InGaPSb (P-4m2, no. 115)
functional: PBE0
theoretical smallest direct gap: 1.030 eV